Compound	Case	Functional	Remark	Result
initially bare W(110), after adsorbing 1.2 S per nm²	0.85 nm² cell	r²SCAN+rVV10	-	initial-state mean Bader charge of the surface tungsten atoms that go on to bond 1 added S -0.07 e; average Bader charge on surface W atoms with 1 added S, after surface modification 0.13 e; mean d(W–W) of intact back bonds, pre-modification, surface W receiving 1 added S 2.718 Å; mean d(W–W) of intact back bonds, post-modification, surface W with 1 added S 2.738 Å
CH2NH adsorbed on Al/Cu-terminated θ-CuAl2(101)	-	rev-vdW-DF2	this method missed its lab check on binding energies	ΔG_ads (harmonic approximation, 200 °C, 10 Pa) -0.31 eV; ΔG_ads (harmonic approximation, 300 °C, 10 Pa) -0.04 eV; ΔG_ads (harmonic approximation, 400 °C, 10 Pa) 0.23 eV